Simulation summary

N2OSi2 in Cmc2_1, substitutional chromium on the silicon site (Cr_Si), net spin 1 μB at charge +1 and 2 μB at charge 0 by DD-r²SCAN -> offset ΔQ of the potential energy curve minima for charge states +1 and 0 1.13 amu^½ Å, maximum atomic displacement between charge states +1 and 0 0.11 Å
vanadium adatom on palladium (100) by transition-state theory on PBEsol (remark: the same calculation in r2SCAN+rVV10 missed its lab check on barriers; the adatom is metastable, as it's lower once it enters or rearranges the surface) -> rate constant k_hop(25 °C) per path, easiest direction 5.5e-15 s⁻¹, rate constant k_hop(100 °C) per path, easiest direction 1.5e-09 s⁻¹, rate constant k_hop(250 °C) per path, easiest direction 0.0024 s⁻¹, rate constant k_hop(400 °C) per path, easiest direction 6.6 s⁻¹
HF attack, with H3O⁺, on the Si-Si bond of SiH(OH)-Si in water, at an edge site of a ten-atom Si cluster capped with H that models a Si(100) surface, 3 further explicit waters, etchant at 1 mol/L, its parts already together, associative path by ωB97M-V/SMD//B3LYP-D4 (remark: this method missed its lab check) -> Gibbs energy of activation at 25 °C taken as the largest increase from the reactants or any preceding minimum 94.4 kJ/mol, common logarithm of the transition-state theory (TST) rate per bond per second with 1 molar pre-associated etchant at 25 °C -3.7
Hf(cyclo[C(CH2)CHCHCHCH])(CH3O)(MeCp)(CH3) adsorbed on Si-terminated HfSi(210) (axes b < c < a) by rev-vdW-DF2 (remark: an adsorbate's ring lies on the surface, and has nearly left its metal) -> r_max(C–C), adsorbate-internal bonds 1.50 Å, intramolecular Hf–O bond length of the adsorbed species 2.20 Å, intramolecular C–O bond length of the adsorbed species 1.43 Å
Ag impurity in the Σ7 (0001) twist GB of hcp Ru, one solute atom per 1.33 nm² by PBEsol (remark: only its sign in r2SCAN was checked against measurements) -> Rice-Wang change in work of separation per solute atom, solute at its most stable site on either fracture surface (negative if embrittling) -1.08 eV
interstitial H near the interface of SiO2 on relaxed Si0.75Ge0.25(001), 5.8 Å into the amorphous SiO2 from interface 2, bonded to 1 O at charge +1, bonded to 1 Si at charge -1 by HSE06 (remark: one site in one model) -> net magnetic moment (spin only) in charge state 0 1 Bohr magnetons, IAO charge of the H atom, charge state 0 0.00 e, largest Hirshfeld atomic magnetic moment, on H, in charge state 0 0.80 Bohr magnetons
rutile O2Ti, substitutional chromium on the titanium site (Cr_Ti), charge -1, spin 3/2, about D2h symmetry, nucleus: O with 2 Ti at 1.89 to 1.94 Å and 1 Cr at 1.98 Å, 1.98 Å from the atom with the most spin, mean of 4 alike by HSE06 -> ¹⁷O principal hyperfine coupling constant (smallest in magnitude) 1.38 MHz, principal component of A(¹⁷O) with the second-largest magnitude 1.48 MHz, ¹⁷O principal hyperfine coupling constant (largest in magnitude) 4.86 MHz, core contribution to the ¹⁷O Fermi contact term -0.08 MHz
a shorted capacitor of polar (Pca21) Hf0.5Zr0.5O2 (111) between Pt(111) electrodes, 6 cation planes thick, ordered alloy, fcc Pt strained to fit the film, abrupt single-domain model, polarization counted from cubic fluorite, with 1/2 O removed and 1/2 N added for each outermost cation at its top interface, polarized away from the top interface by PBEsol with a finer k-mesh on r²SCAN+rVV10 geometries (remark: not checked against measurements; an energy is sensitive to the k-mesh; an electrode reconstructed in the reference capacitor; includes any change in the interface's reconstruction) -> energy change from the stoichiometric interface (relative to O2 and N2 at 0 K, uncorrected) 2.76 eV per O replaced